{"compound": "Au4 Ni1 Sc5", "space_group": "P4/mmm, tetragonal", "method": "DFT (r2SCAN)", "E_form [eV per atom]": -0.77}
{"compound": "RbOH·H2O", "space_group": "P2_1/c, monoclinic", "method": "DFT (r2SCAN)", "electron density-of-states effective mass [m_e]": 0.45, "effective density of states in the conduction band at 300 K [cm⁻³]": 7.6e+18, "gap to the next-higher conduction band [eV]": 2.29, "hole effective mass m_p* [m_e]": 8.0, "hole density-of-states effective mass [m_e]": 8.2, "effective density of states for holes at T = 300 K [cm⁻³]": 5.9e+20}
{"compound": "CuGaAlO4", "space_group": "P4122", "method": "r2SCAN+U", "V/N [A^3/atom]": 9.8}
{"compound": "C44H30N4", "space_group": "P-1", "method": "r2SCAN+rVV10", "energy above hull (E_hull) [meV atom⁻¹]": 196, "cohesive energy E_c [eV per atom]": 5.45, "crystallographic density D_x [g cm⁻³]": 1.36}
{"compound": "C18H17FO4", "space_group": "P-1, triclinic", "method": "r2SCAN + spin-orbit coupling", "spin-orbit-induced spin splitting in the valence band [meV]": 0.00, "linear-in-k valence-band spin-splitting parameter [eV Å]": 0.00, "conduction-band spin splitting Δ_c [meV]": 0.00, "conduction-band spin-splitting coefficient α [eV Å]": 0.00}
{"compound": "Cr1 Cu1 Fe1 O4", "space_group": "P4_122, tetragonal", "method": "hybrid DFT (HSE06)", "maximum absolute local magnetic moment on Fe (atomic-sphere integration) [μB]": 4.04, "maximum absolute local magnetic moment on Cr (atomic-sphere integration) [μB]": 2.45, "maximum absolute local magnetic moment on Cu (atomic-sphere integration) [μB]": 0.73, "maximum absolute local magnetic moment on O (atomic-sphere integration) [μB]": 0.18}
{"compound": "Au1 Ge2 La1 Ni1", "space_group": "P4/nmm, tetragonal", "method": "DFT (r2SCAN)", "G [GPa]": 55.4, "modulus of elasticity [GPa]": 143, "Poisson's ratio ν": 0.29, "crystallographic density D_x [g cm⁻³]": 9.57, "bulk modulus of elasticity [GPa]": 114, "Ranganathan–Ostoja-Starzewski anisotropy index": 0.27}
{"compound": "Cu2 Mn1 Pt9", "space_group": "P4/mmm, tetragonal", "method": "DFT (r2SCAN)", "largest sphere-integrated spin magnetic moment [μB]": 4.08}
{"compound": "Ga4 Pd1 Rh3 Sr2", "space_group": "P-4m2, tetragonal", "method": "DFT (r2SCAN)", "Drude plasma energy ħΩ_p [eV]": 3.83, "rms electron group velocity at E_F [×10⁵ m/s]": 5.23, "ρ_0 × λ [×10⁻¹⁶ Ω m²]": 18.3, "minimum plasma energy ħω_p [eV]": 3.02, "maximum plasma frequency [eV]": 4.18, "figure of merit ρλ along the optimal transport axis [×10⁻¹⁶ Ω m²]": 15.5}
{"compound": "Al1 Co3 V2", "space_group": "Cmmm, orthorhombic", "method": "DFT (r2SCAN)", "V/N [A^3/atom]": 11.8}
{"compound": "Al1 Hf2 Sc2", "space_group": "Cmcm, orthorhombic", "method": "DFT (r2SCAN)", "density of states at the Fermi level with spin-orbit coupling [per eV per atom]": 0.82, "cohesive energy including spin-orbit coupling [eV per atom]": 4.89}
{"compound": "Cl6 Pd1 Sc1 Tl1", "space_group": "P312, trigonal", "method": "r2SCAN+rVV10", "Pd-site μ_spin magnitude (incl. SOC) [μB]": 1.23}
{"compound": "Ba6Pd3Ag", "space_group": "P21/m", "method": "DFT (r2SCAN)", "density of states at the Fermi level [per eV per atom]": 0.65}
{"compound": "Ru2 Sn1 Ta1", "space_group": "I4/mmm, tetragonal", "method": "DFT (r2SCAN)", "400–700 nm absorption cross section per volume of a sphere in water in the small-particle limit [μm²/μm³]": 4.1, "700–1350 nm absorption cross section per volume of a sphere in water in the small-particle limit [μm²/μm³]": 3.4}
{"compound": "Ca1 Rh4 Sn3 Sr2", "space_group": "P-4m2, tetragonal", "method": "DFT (r2SCAN)", "width of the energy range where the principal components of Re ε differ in sign [eV]": 0.00, "average interband ε₂ between 800 and 2500 nm": 34}
{"compound": "C12H8Br2O", "space_group": "Ccc2, orthorhombic", "method": "r2SCAN+rVV10", "average electron effective mass [m_e]": 3.40}
{"compound": "TaNb4Mo3", "space_group": "P4/mmm", "method": "DFT (r2SCAN)", "shortest Nb–Mo bond length [Å]": 2.76, "shortest Ta–Nb bond length [Å]": 2.87}
{"compound": "Cs2PuTa3O12", "space_group": "R-3m", "method": "DFT (r2SCAN)", "energy above hull (E_hull) [meV atom⁻¹]": 16, "cohesive energy E_c [eV per atom]": 6.29, "crystallographic density D_x [g cm⁻³]": 6.99, "formation energy with SOC [eV per atom]": -2.854}
{"compound": "Ag6 Ba12 Sn1", "space_group": "Im-3, cubic", "method": "DFT (r2SCAN)", "Sn-site V_zz [×10²¹ V/m²]": 0.00}
{"compound": "Ir1 K1 O6 Te1", "space_group": "Imma, orthorhombic", "method": "DFT (r2SCAN)", "largest sphere-integrated spin magnetic moment [μB]": 0.68, "energy of the most stable non-altermagnetic spin configuration with respect to the most stable altermagnetic one [meV per magnetic atom]": -1.6}
{"compound": "InAsF6", "space_group": "R-3", "method": "DFT (r2SCAN)", "As 4p PDOS per atom integrated over occupied states": 0.9, "As 4p-band center vs. VBM (occupied states) [eV]": -6.99, "F 2p PDOS per atom integrated over occupied states": 5.5, "F 2p-band center vs. VBM (occupied states) [eV]": -4.17}
{"compound": "C1 Ge3 Ti5", "space_group": "P6_3/mcm, hexagonal", "method": "DFT (r2SCAN)", "average interband ε₂ between 800 and 2500 nm": 28}
{"compound": "Bi2 Ga2 Zr5", "space_group": "Cmce, orthorhombic", "method": "DFT (r2SCAN)", "ε″ (interband, 3 eV)": 12, "ε″ (interband, 5 eV)": 12}
{"compound": "Br4 Cs2 K1 Rb1", "space_group": "P2/m, monoclinic", "method": "r2SCAN+rVV10", "hole band mass in a direction inclined at 4° to [100] [m_e]": 3.3, "hole mass along the b-axis [m_e]": 3.5, "hole effective mass at 4° from the normal to the ab plane [m_e]": 3.6}